Calculated properties

According to LAK on r2SCAN geometries, an O atom (bonded to 2 In, 1 Ga and 1 Zn; 2.70 Å from the defect) at an O vacancy holding one H (charge -1; as H on metal; the missing O was bonded to 1 In and 2 Ga; nearest metals Ga at 1.6 Å, Ga at 1.8 Å, In at 2.3 Å, Zn at 3.2 Å and Zn at 3.2 Å) in low-density a-InGaZnO<sub>4</sub> model with ρ = 4.75 g·cm⁻³ (remark: such values missed their lab check; a learned potential made the glass; metals trap two of the electrons, and in HSE06 such forms are almost never as stable as charge +1) has a quadrupole coupling C_Q of ¹⁷O of 3.71 MHz. At the HSE06 on r2SCAN geometries level, an O atom (neighbours In at 2.17 Å (which has 4 O), In at 2.20 Å (6 O), In at 2.21 Å (5 O), In at 2.42 Å (5 O); 2.63 Å from the defect) at an O vacancy (charge 0; the missing O was bonded to 3 In; nearest metals In at 1.8 Å, In at 2.2 Å, In at 2.3 Å, In at 2.8 Å and Ga at 3.8 Å) in amorphous ternary oxide containing indium and gallium in a mole ratio of 3 to 1 (remark: such values missed their lab check; a learned potential made the glass) shows a quadrupole coupling C_Q of ¹⁷O of -3.33 MHz and a field-gradient asymmetry η of 0.69. According to r2SCAN meta-GGA, an O atom (bonded to 1 In and 3 Zn; 2.95 Å from the defect) at interstitial H (charge +1; as a hydroxyl; nearest metals Zn at 2.3 Å, Zn at 2.6 Å, Zn at 2.7 Å, In at 2.8 Å and In at 2.8 Å) in amorphous oxide with a metal composition of In:Ga:Zn = 4:2:3 (remark: such values missed their lab check; a learned potential made the glass) has a quadrupole coupling C_Q of ¹⁷O of -3.14 MHz and a field-gradient asymmetry η of 0.22. At the r2SCAN meta-GGA level, an O atom (bonded to 1 In, 1 Ga and 1 Zn; 3.71 Å from the defect) at interstitial H (charge +1; as a hydroxyl; nearest metals Zn at 2.5 Å, In at 2.7 Å, Ga at 2.8 Å, Ga at 3.0 Å and In at 3.1 Å) in amorphous oxide with a metal composition of In:Ga:Zn = 3:1:2 (remark: such values missed their lab check; a learned potential made the glass; the structure isn't a minimum in HSE06) shows a quadrupole coupling C_Q of ¹⁷O of 5.51 MHz and a field-gradient asymmetry η of 0.49.